Simulation summary

Crystal & Space group & System & Theory & Remark & B_0 [GPa] & measured \\
\hline
Al1 Ga1 Se3 & Cc, No. 9 & - & r²SCAN & - & 33 & - \\
Br1 Mg1 N1 Sr1 & R-3m, No. 166 & - & GGA-PBEsol & - & 61 & - \\
cubic Mn2NiGa & - & - & HSEsol & doubtful: the cell is unstable against strain in DFT & 131 & - \\
Cu1 Pt2 W1 & P4/mmm, No. 123 & - & GGA-PBEsol & - & 258 & - \\
alpha-rhombohedral elemental boron & - & under 5 GPa & PET-OMAD-S (machine-learned potential) & - & 210 & B (phase not stated) at ambient pressure: bulk modulus = 178 GPa (isothermal) \\
As2 Cs1 K1 Mg2 & P4mm, No. 99 & - & GGA-PBEsol & - & 22 & - \\
Ag4 Cu1 Pt1 & C2/m, No. 12 & - & PET-MAD-S 1.6 (machine-learned potential) & - & 116 & - \\
BaCa2La & P4/mmm & - & r²SCAN & - & 16 & - \\